Calculated properties

When Ta on Zn's site in MgZnSe2 (space group P-4m2) (an ordered alloy) is calculated with r2SCAN+rVV10 (remark: the spin is unsure), the local moment on the Ta atom (charge +1, in its PAW sphere) is 1.32 μB, the local moment on the Ta atom (charge 0, in its PAW sphere) is 1.72 μB and the local moment on the Ta atom (charge -1, in its PAW sphere) is 1.27 μB.